DFT results

1. Mg6O7Zn (R-3m, no. 166), -1.5% (10-10) biaxial strain: GGA-PBEsol CBM effective mass 0.44 mₑ
2. AlGaIn2Se6 (Cm, no. 8): DFT-LDA CBM effective mass 0.15 mₑ